{"compound": "orthorhombic PbO", "space_group": "Pmn2_1", "system": "(010)-plane biaxial strain: -0.75%", "method": "rev-vdW-DF2", "energy relative to the unstrained structure [meV/atom]": 0.687, "mean in-plane stress σ∥ (positive = tensile) [GPa]": -0.566}
{"compound": "CoZn", "space_group": "P-6m2", "system": "+2.25% biaxial strain in the (0001) plane, other dimensions held", "method": "CHGNet 0.3.0 (machine-learned potential)", "energy relative to the unstrained structure [meV/atom]": 12.06, "mean in-plane stress σ∥ (positive = tensile) [GPa]": 6.191}
{"compound": "rhombohedral Hf8C5", "space_group": "R-3m", "system": "(0001)-plane biaxial strain: -2%", "method": "SevenNet-0 (machine-learned potential)", "energy relative to the unstrained structure [meV/atom]": 12.14, "mean in-plane stress σ∥ (positive = tensile) [GPa]": -6.504}
{"compound": "TaNbV", "space_group": "Imma", "system": "-1.5% biaxial strain in the (001) plane", "method": "PET-OMat-S (machine-learned potential)", "energy relative to the unstrained structure [meV/atom]": 4.695, "mean in-plane stress σ∥ (positive = tensile) [GPa]": -2.979}
{"compound": "SnSSe", "space_group": "P2/m", "system": "+3% uniaxial strain along [001]", "method": "SevenNet-l3i5+D3(BJ) (machine-learned potential)", "energy relative to the unstrained structure [meV/atom]": 5.040, "uniaxial stress (tension positive) [GPa]": 2.173}
{"compound": "rhombohedral Ga7P3Sb4", "space_group": "R3m", "system": "uniaxial strain ε = +2% along [0001]", "method": "PET-OMat-S (machine-learned potential)", "energy relative to the unstrained structure [meV/atom]": 3.101, "uniaxial stress (tension positive) [GPa]": 1.927}
{"compound": "NbSe2", "system": "sheet, +1% biaxial strain in its plane", "method": "PET-OMat-S (machine-learned potential)", "energy relative to the unstrained structure [meV/atom]": 2.122, "average in-plane stress (tensile positive) [N/m]": 0.963}
{"compound": "tetragonal HfSiS", "space_group": "P4/nmm", "system": "(001)-plane biaxial strain: -1%", "method": "PBEsol", "energy relative to the unstrained structure [meV/atom]": 3.208, "mean in-plane stress σ∥ (positive = tensile) [GPa]": -2.963}
{"compound": "rhombohedral LaBiAl2O6", "space_group": "R32", "system": "(0001)-plane biaxial strain: -1.5%", "method": "PBE", "energy relative to the unstrained structure [meV/atom]": 7.005, "mean in-plane stress σ∥ (positive = tensile) [GPa]": -6.551}
{"compound": "Cu2InGaO4", "space_group": "C2/m", "system": "+2% uniaxial strain along [001]", "method": "PET-OMAD-S (machine-learned potential)", "energy relative to the unstrained structure [meV/atom]": 2.438, "uniaxial stress (tension positive) [GPa]": 3.110}
{"compound": "monoclinic ordered Sn0.5625Si0.4375", "space_group": "Cm", "system": "(001)-plane biaxial strain: +3.6%", "method": "MACE-MPA-0+D3(BJ) (machine-learned potential)", "energy relative to the unstrained structure [meV/atom]": 14.87, "mean in-plane stress σ∥ (positive = tensile) [GPa]": 2.322}
{"compound": "trigonal Cd3Hg3S5Se", "space_group": "P3m1", "system": "(0001)-plane biaxial strain: -1%", "method": "PET-OMAD-S (machine-learned potential)", "energy relative to the unstrained structure [meV/atom]": 1.451, "mean in-plane stress σ∥ (positive = tensile) [GPa]": -0.911}
{"compound": "trigonal EuSnN2", "space_group": "P3m1", "system": "(0001)-plane biaxial strain: +1.6%", "method": "MACE-MPA-0 (machine-learned potential)", "energy relative to the unstrained structure [meV/atom]": 0.858, "mean in-plane stress σ∥ (positive = tensile) [GPa]": 0.592}
{"compound": "wurtzite ZnS", "system": "(0001)-plane biaxial strain: -2%", "method": "PBE", "energy relative to the unstrained structure [meV/atom]": 7.871, "mean in-plane stress σ∥ (positive = tensile) [GPa]": -3.054}
{"compound": "monoclinic TaNb2N3", "space_group": "P2_1/m", "system": "+2% strain along the [001] axis, no transverse cell relaxation", "method": "PET-OMat-S (machine-learned potential)", "energy relative to the unstrained structure [meV/atom]": 5.222, "uniaxial stress (tension positive) [GPa]": 7.370}
{"compound": "monoclinic ordered Si0.375Ge0.625", "space_group": "Pm", "system": "(010)-plane biaxial strain: +1%", "method": "PET-MAD-S 1.6 (machine-learned potential)", "energy relative to the unstrained structure [meV/atom]": 2.176, "mean in-plane stress σ∥ (positive = tensile) [GPa]": 1.574}
{"compound": "Ti4Ta3VC8", "space_group": "C2/m", "system": "+2.4% uniaxial strain along [001]", "method": "r2SCAN", "energy relative to the unstrained structure [meV/atom]": 8.917, "uniaxial stress (tension positive) [GPa]": 11.51}
{"compound": "Bi2InSbTe6", "system": "nanosheet, under an in-plane biaxial strain of +0.5%", "method": "PBE", "energy relative to the unstrained structure [meV/atom]": 0.228, "average in-plane stress (tensile positive) [N/m]": 0.333}
{"compound": "MoTe2", "system": "nanosheet, under an in-plane biaxial strain of -0.8%", "method": "MACE-MPA-0 (machine-learned potential)", "energy relative to the unstrained structure [meV/atom]": 1.353, "average in-plane stress (tensile positive) [N/m]": -0.754}
{"compound": "pyrite-type PtSb2", "space_group": "Pa-3", "system": "+3% biaxial strain in the (001) plane, other dimensions held", "method": "PET-OMat-S (machine-learned potential)", "energy relative to the unstrained structure [meV/atom]": 29.67, "mean in-plane stress σ∥ (positive = tensile) [GPa]": 6.209}
{"compound": "rhombohedral Y3LuO6", "space_group": "R3", "system": "(0001)-plane biaxial strain: +2.4%", "method": "SevenNet-0 (machine-learned potential)", "energy relative to the unstrained structure [meV/atom]": 14.45, "mean in-plane stress σ∥ (positive = tensile) [GPa]": 6.573}
{"compound": "rhombohedral Ga7P4As3", "space_group": "R3", "system": "+1% biaxial (0001) strain at constant perpendicular cell length", "method": "PET-MAD-S 1.6 (machine-learned potential)", "energy relative to the unstrained structure [meV/atom]": 2.424, "mean in-plane stress σ∥ (positive = tensile) [GPa]": 1.748}
{"compound": "w-BN", "system": "uniaxial strain ε = +3% along [11-20]", "method": "PET-OMAD-S (machine-learned potential)", "energy relative to the unstrained structure [meV/atom]": 13.29, "uniaxial stress (tension positive) [GPa]": 23.43}
{"compound": "tetragonal CdGa2GeN4", "space_group": "I-4", "system": "(001)-plane biaxial strain: +1.5%", "method": "SevenNet-l3i5 (machine-learned potential)", "energy relative to the unstrained structure [meV/atom]": 3.416, "mean in-plane stress σ∥ (positive = tensile) [GPa]": 2.841}